Computed values

Calculations on a N3≡Ga• dangling bond near the Si3N4/Al0.25Ga0.75N polar-face interfaces (0.6 Å into the Al0.25Ga0.75N from interface 1, the metal face, (0001), of Al0.25Ga0.75N against Si3N4, total charge 0, reaction: among the atoms of Ga• + HF, a step that breaks Al-H and N-H and forms H-H) with HISS (remark: one path at one site in one model; a carrier stays in the bands, so the reacting atoms have another charge; not checked against measurements) yield a reaction energy, ΔE of 0.95 eV. Calculations on a near-interface dangling-bond defect on a Si atom bonded to three O atoms, in SiO2 on the polar (0001)/(000-1) surfaces of 4H-SiC (4.6 Å into the amorphous SiO2 from interface 1, the Si face, (0001), of 4H-SiC against SiO2, total charge 0, reaction: Si-H + NH3 → Si-NH2 + H2) with HSE06 (remark: one path at one site in one model; an end point may not be fully relaxed; the path dips below its start; not checked against measurements) yield a reaction energy, ΔE of -0.43 eV. With HISS, we obtain for a Si dangling bond with mixed back-bonding (two O, one Si) near SiO2-covered Si(110) (1.4 Å into the amorphous SiO2 from interface 1, total charge 0, reaction: Si• + HF → Si-F + H) (remark: one path at one site in one model; the released atom ends up bonded, not free; not checked against measurements) a reaction energy, ΔE of -1.16 eV.